DFT results

compound; space group; case; theory; density of states within about 0.2 eV of the Fermi level [states/eV per atom]
intermetallic VCr7; I4/mmm; at 6 GPa; r2SCAN meta-GGA; 0.532